Calculated properties

* HfTiIr$_{6}$ (space group Fm-3m): DFT-PBEsol DOS within ~0.4 eV of E$_{F}$ 0.730 states/eV per atom, isotropic shear modulus μ (Hill approximation) 175.9 GPa, Hill-averaged Young's modulus 444.9 GPa, highest phonon frequency at q = 0 for the cell used in the calculation 216.9 cm^-1, ΔE$_{mix}$ vs. Pm-3m TiIr$_{3}$ and Pm-3m HfIr$_{3}$ 17.28 meV per atom, ν$_{H}$ 0.265